Calculated properties

Y4ThN4 (I4/m) was studied in the Boltzmann equation for a metal (r2SCAN, scaled by Ziman's formula, with PBEsol's spin-orbit correction), where its phonon-limited resistivity at 77 K by Ziman's formula equals 3.92 μΩ cm. Within the Boltzmann equation for a metal (r2SCAN, scaled by Ziman's formula, with PBEsol's spin-orbit correction), HfY₂N₂ (Immm) is found to have a phonon-limited resistivity at 77 K by Ziman's formula of 3.14 μΩ cm. Ti3Ta2B6 (Cmmm) was studied in the Boltzmann equation for a metal (r2SCAN, scaled by Ziman's formula, with PBEsol's spin-orbit correction), where its phonon-limited resistivity at 77 K by Ziman's formula equals 0.83 μΩ cm. Within the Boltzmann equation for a metal (r2SCAN, scaled by Ziman's formula, with PBEsol's spin-orbit correction), ScHf4N4 (I4/m) is found to have a phonon-limited resistivity at 77 K by Ziman's formula of 3.46 μΩ cm. HfIr2 (Cmmm) (spin-orbit: if heavy) was studied in the Boltzmann equation for a metal (r2SCAN, scaled by Ziman's formula, with PBEsol's spin-orbit correction), where its phonon-limited resistivity at 77 K by Ziman's formula equals 3.10 μΩ cm. Sn₄KSe₈ (R-3m) was studied in the Boltzmann equation for a metal (r2SCAN, scaled by Ziman's formula, with PBEsol's spin-orbit correction), where its phonon-limited resistivity at 77 K by Ziman's formula equals 36.50 μΩ cm. Within the Boltzmann equation for a metal (r2SCAN, scaled by Ziman's formula, with PBEsol's spin-orbit correction), MnV₃Ta₂ (R-3m) is found to have a phonon-limited resistivity at 77 K by Ziman's formula of 1.28 μΩ cm.